YLuSi2O7 [C2] was studied in DFT (PBEsol), where its calculated direct gap E_g,dir equals 4.712 eV.

In2GaAlAs4 [Pmm2] (-2.4% biaxial strain in the (100) plane) was studied in SCAN, where its calculated direct gap E_g,dir equals 0.585 eV.

Within WC, Hf3SnO8 [C2/m] is found to have a calculated direct gap E_g,dir of 2.550 eV.

Within DFT (PBEsol), MgZn4S5 [R3m] (-3.6% uniaxial strain along [11-20], other dimensions held) is found to have a calculated direct gap E_g,dir of 2.186 eV.

Li4SrSe2Br2 [P4/mmm] was studied in PBE0@PBE, where its calculated direct gap E_g,dir equals 4.542 eV.

YSc3InN5 [R3m] was studied in r2SCAN+rVV10, where its calculated direct gap E_g,dir equals 1.702 eV.

ordered Cd0.5Mg0.5S [P3m1] was studied in B3LYP, where its calculated direct gap E_g,dir equals 3.311 eV.

ordered In0.8Al0.2Sb [Cm] was studied in LAK, where its calculated direct gap E_g,dir equals 0.715 eV.

Within PBE+D3(BJ), Al4AsSb3 [I-42m] is found to have a calculated direct gap E_g,dir of 1.082 eV.

Within DFT (PBE), ordered CaZnS1.5Se0.5 [P3m1] is found to have a calculated direct gap E_g,dir of 1.569 eV.

willemite-II Si3N4 ([111] axis strained uniaxially by +2%) was studied in DFT (PBEsol), where its calculated direct gap E_g,dir equals 3.980 eV. As measured, unstrained Si3N4 (c (cubic), Fd-3m) has a band gap of 4.8 eV.

Within DFT (PBE), ordered Ge0.25Si0.75O2 [C2] (under biaxial strain of -0.75% in the (001) plane) is found to have a calculated direct gap E_g,dir of 4.677 eV.